Simulation summary

formula & functional & remark & result \\
\hline
BiOBr/PtO₂ van der Waals heterostructure & r²SCAN+rVV10 with HSE06 band edges & this method failed a lab check: barrier for holes & valence band discontinuity ΔE_v (positive if higher in PtO₂) -0.334 eV \\
PtSe₂/PtS₂ van der Waals heterostructure & r²SCAN+rVV10 with HSE06 band edges & this method failed a lab check: barrier for holes & valence band discontinuity ΔE_v (positive if higher in PtS₂) -0.990 eV \\
PbFI/MoSi₂N₄ van der Waals heterostructure & r²SCAN+rVV10 with HSE06 band edges & this method failed a lab check: barrier for holes & valence band discontinuity ΔE_v (positive if higher in MoSi₂N₄) 0.956 eV \\
WSSe/PdSe₂ van der Waals heterostructure & r²SCAN+rVV10 with HSE06 band edges & this method failed a lab check: barrier for holes & valence band discontinuity ΔE_v (positive if higher in PdSe₂) -0.705 eV \\
In2Se3-oct/WSSe van der Waals heterostructure & r²SCAN+rVV10 with HSE06 band edges & unreliable, as it has next to no gap; this method failed a lab check: barrier for holes & valence band discontinuity ΔE_v (positive if higher in WSSe) 1.36 eV \\
PtO₂/MoSi₂N₄ van der Waals heterostructure & r²SCAN+rVV10 with HSE06 band edges & this method failed a lab check: barrier for holes & valence band discontinuity ΔE_v (positive if higher in MoSi₂N₄) 2.25 eV \\
SnSe₂/SiH van der Waals heterostructure & r²SCAN+rVV10 with HSE06 band edges & unreliable, as it has next to no gap; this method failed a lab check: barrier for holes & valence band discontinuity ΔE_v (positive if higher in SiH) 0.884 eV \\
GaS/SbI₃ van der Waals heterostructure & r²SCAN+rVV10 with HSE06 band edges & this method failed a lab check: barrier for holes & valence band discontinuity ΔE_v (positive if higher in SbI₃) 0.371 eV \\
PbFI on SnS2 & r²SCAN+rVV10 with HSE06 band edges & this method failed a lab check: barrier for holes & valence band discontinuity ΔE_v (positive if higher in SnS₂) -0.480 eV \\
SiH/BiOBr van der Waals heterostructure & r²SCAN+rVV10 with HSE06 band edges & this method failed a lab check: barrier for holes & valence band discontinuity ΔE_v (positive if higher in BiOBr) -2.38 eV \\
PdS₂/PtTe₂ van der Waals heterostructure & r²SCAN+rVV10 with HSE06 band edges & this method failed a lab check: barrier for holes & valence band discontinuity ΔE_v (positive if higher in PtTe₂) 1.63 eV \\
WSSe on MoS2 & r²SCAN+rVV10 with HSE06 band edges & this method failed a lab check: barrier for holes & valence band discontinuity ΔE_v (positive if higher in MoS₂) -0.980 eV \\